First-principles data

Calculations on the (001) surface of HfWSi [Pnma] with DFT-r2SCAN yield a surface energy γ of 2.67 J m-2.
With r2SCANh, of the electrons alone, at long wavelengths, we obtain for monoclinic Ca$_{2}$O$_{8}$Sn$_{3}$ [C2/m] an optical anisotropy Δn of 0.122 and a refraction index of 1.819.
With Boltzmann equation in PET-OMat, on a structure that the potential relaxed and DFT didn't, we obtain for CuCo2(PO4)2 [P21/c] (temperature: 300) (remark: without scattering by spins) a bb component of the lattice thermal conductivity tensor at room temperature (BTE with MLIP force constants) of 1.55 W/mK and a MLIP-based BTE lattice thermal conductivity along c at room temperature of 2.56 W/mK.
Calculations on monoclinic S$_{3}$Ta$_{2}$ [P2$_{1}$/m] with r2SCAN+rVV10 yield a cell volume per atom of 17.5 Å³ per atom.
With DFT-HSE06, we obtain for rhombohedral InO$_{6}$Y$_{3}$ [R$\bar{3}$] a largest eigenvalue of the κ$_{l}$ tensor at room temperature (HSE06 + BTE) of 12.00 W/mK.
Calculations on Y2HfO5 [Pnma] with DD-r2SCANH with spin-orbit coupling yield an energy by which the lowest direct gap exceeds the band gap with the DD-r2SCANH functional of 0.00 eV.
Calculations on the trigonal CsSn$_{6}$Te$_{8}$(03$\bar{3}$1) surface [P$\bar{3}$] with r2SCAN+rVV10 yield a surface energy γ of 0.35 J m-2.
With DFT-r2SCAN, we obtain for the orthorhombic Cd$_{6}$InSr$_{2}$(110) surface [Cmcm] a vacuum work function of 3.19 eV.
With DFT-r2SCAN, we obtain for the tetragonal O$_{12}$Ra$_{4}$TiZr$_{3}$(101) surface [P4/mmm] a surface energy γ of 1.36 J m-2.
With DFT-r2SCAN, we obtain for monoclinic NaO$_{8}$Ta$_{3}$ [P2$_{1}$/c] a formation energy per atom of -3.02 eV/atom.
Calculations on MgGeP2 [I-42d] with AMSET without the carriers' screening of phonons (r2SCAN's bands fitted to HSE06's, with spin-orbit coupling) yield an AMSET electron drift mobility at T = 900 K of 55 cm² V⁻¹ s⁻¹, an AMSET-calculated power factor (PF) at 900 K, maximised over electron concentration of 36.0 μW/(cm K²), an AMSET-predicted Seebeck coefficient α at 900 K for 10¹⁹ cm⁻³ electron doping of -397 uV/K, a peak dimensionless figure of merit for electron carriers at 900 K with an assumed phonon thermal conductivity κ$_{ph}$ of 1.27, a μ$_{e}$ (AMSET, 900 K, second-best axis) of 53 cm² V⁻¹ s⁻¹ and a polar optical phonon scattering rate of electrons in the pure crystal at 900 K of 68.8 per ps.
Calculations on wolframite-type MgWO4 [P2/c] with HSE06, on the structure from r2SCANh yield an ε$_{∞}$ (HSE06) of 3.91.
Calculations on clinopyroxene CaGe$_{2}$MgO$_{6}$ with DFT-HSE06 yield a theoretical direct band gap of 5.29 eV.
With perturbation theory (r2SCAN), we obtain for orthorhombic K$_{2}$MgSb$_{2}$Sr [Pmc2$_{1}$] an ε$_{inf}$ specified in the AMSET settings of 7.2.
With r2SCAN+U, we obtain for monoclinic NiO$_{6}$Si$_{2}$Zn [C2/c] a thermal-conductivity-weighted median phonon mean free path Λ$_{50}$ at room temperature (Boltzmann transport, r2SCAN with Hubbard U) of 41.5 nm, a Γ$_{4ph}$/Γ$_{total}$ of heat-carrying phonons at room temperature (r2SCAN+U, BTE) of 7.5 % and a κ$_{L}$/κ$_{L}$,bulk for 50 nm grains at room temperature (r2SCAN+U) of 56.2 %.
Calculations on the orthorhombic Pd$_{2}$Sn$_{4}$Sr(310) surface [Cmcm] with r2SCAN+rVV10 yield a surface energy γ of 1.00 J m-2.
With DFT-r2SCAN, we obtain for triclinic FeP$_{4}$Si$_{4}$ [P1] a crystal density of 3.39 g/cm^3, a decomposition energy ΔE$_{d}$ (compound minus competing phases) of -24 meV per atom and an energy of cohesion of 4.36 eV/atom.
Calculations on Al4TiO8 [C2/m] with Boltzmann equation in r2SCAN yield a relative coherence contribution to the lattice thermal conductivity at room temperature (BTE, r2SCAN) of 4.00 %, a κ$_{L}$,max/κ$_{L}$,min at room temperature (r2SCAN, BTE) of 2.84, a worst-direction phonon thermal conductivity k$_{ph}$ at room temperature (Boltzmann transport, r2SCAN) of 10.75 W/mK, an average frequency-normalised phonon linewidth at room temperature (Boltzmann transport, r2SCAN) of 1.40 % and a directionally averaged lattice contribution to the thermal conductivity at room temperature (DFT, r2SCAN) of 18.78 W/mK.
With DFT-r2SCAN, we obtain for hexagonal Mn$_{6}$ScSi$_{6}$ [P6/mmm] a shear modulus μ of 127 GPa and an E of 303 GPa.
With DFT-r2SCAN, we obtain for Nb4CN3 [Pm-3m] a theoretical electronic band gap of 0.00 eV.
With r2SCANh, we obtain for monoclinic Mg$_{3}$N$_{4}$SnSr [Cm] (remark: without LO-TO splitting) a highest optical phonon frequency at Γ of 729 cm⁻¹.
With r2SCAN, from the optical spectrum, we obtain for tetragonal CoGa$_{5}$Sc [P4/mmm] a free-carrier plasma energy of 4.74 eV.
Calculations on rhombohedral Cu$_{3}$S$_{3}$Sc [R$\bar{3}$] with DFT-r2SCAN yield a formation energy per atom of -0.94 eV/atom.
Measurements on Si2W (tetragonal, I4/mmm) find a formation enthalpy of -22.4 kcal/mol. With DFT-HSE06, we obtain for hexagonal Si$_{2}$W a formation energy per atom of -0.30 eV/atom.